Simulation summary

With r2SCAN+rVV10, we obtain for a gain peak (mostly the As-H stretch of AsH2 bonded to Si) in the infrared difference spectrum (after less before, reacting groups only, field normal to the surface, 20 cm-1 line width) of the step AsH3(g) → AsH2* + H* (at neighbouring atoms of two dimers in one row (bare Si and bare Ge)) on clean Si(001)-2×1 (2.4 nm² cell) (remark: not checked against measurements; this method's intensities are noisy on Si and Ge, and weak ones by twofold or more; the product may have lower forms) an IR band strength gained per cell, quoted for a single line with the same peak height of 4.3 km/mol.